(001) CoGe2Hf3 surface in Pnma, No. 62, film 10.3 angstroms in thickness
functional: HSE
computed VBM–CBM gap: 0.00 eV

W2Ru3Pt in P1
functional: HSE
computed VBM–CBM gap: 0.00 eV

(101) AgPt4 surface in I4/m, No. 87, film 9.9 angstroms in thickness
functional: HISS+SOC
computed VBM–CBM gap: 0.00 eV

Co2Cu4NiPt in P3m1, No. 156
functional: HSE
computed VBM–CBM gap: 0.00 eV